Task: estimate the r2SCAN+rVV10 result for a slab model of the orthorhombic Pca21 ZrO2 (110) surface (free-standing, 8 cation layers) (polar axis c, with 3 × (O replaced by NH) on each face per 37 Å² cell) (remark: not checked against measurements; sensitive to the arrangement of H).
Answer: CN_eff (cation layer 7 from the higher-E_vac side) 5.9 and CN_eff (cation layer 8 from the higher-E_vac side) 5.4

Q: What does r2SCAN+rVV10 give for a free-standing (101) film of 8 cation layers cut from polar orthorhombic (Pca21) Hf0.5Zr0.5O2 (polar axis c, Hf and Zr in alternate planes, with 1 H2O taken up on each face per 37 Å² cell) (remark: not checked against measurements; it may have no barrier to the lower form; only metastable)?
A: The cation layer 7 effective coordination number (layers numbered from the +P face) is 6.1 and the cation layer 8 effective coordination number (layers numbered from the +P face) is 5.6.

Q: What does r2SCAN+rVV10 give for a free-standing (100) slab of tetragonal (P42/nmc) HfO2 with 12 cation layers (indexed on a 3.6 × 3.6 × 5.2 Å cell, bare) (remark: not checked against measurements; it may have no barrier to the lower form; only metastable)?
A: The CN_eff (cation layer 7 from the higher-E_vac side) is 6.8, the CN_eff (cation layer 8 from the higher-E_vac side) is 6.3, the CN_eff (cation layer 9 from the higher-E_vac side) is 6.6, the CN_eff (cation layer 10 from the higher-E_vac side) is 6.2, the CN_eff (cation layer 11 from the higher-E_vac side) is 6.6 and the CN_eff (cation layer 12 from the higher-E_vac side) is 5.7.